First-principles data

LAK on r2SCAN geometries run on amorphous InGaZnO4 (cooled at 270 K/ps), In atom (neighbours O at 2.09, 2.11, 2.13, 2.15 and 2.25 Å; nearest metal Ga at 2.97 Å; 2.03 Å from the defect) at an O vacancy (charge +1; the missing O was bonded to 2 In and 1 Ga; nearest metals Ga at 1.8 Å, In at 2.0 Å, In at 2.5 Å, Ga at 3.5 Å and In at 3.5 Å) (remark: not checked against measurements; a learned potential made the glass; the isotropic part lacks core polarization; this form is never the stable one in HSE06) finished: a_iso(¹¹⁵In) = 311 MHz, ¹¹⁵In hyperfine coupling tensor principal component (smallest in magnitude) = 287 MHz, principal value of A(¹¹⁵In) with the second-largest magnitude = 289 MHz, ¹¹⁵In A-tensor principal value (largest by absolute value) = 358 MHz